DFT results

| compound | space group | system | functional | result |
|---|---|---|---|---|
| Fe3Al2Ge | P-3m1 | - | LDA | net moment 0.2 μB per atom |
| Ga2STe2 | Imm2 | at 6 GPa | PBEsol | calculated band gap 0.4 eV |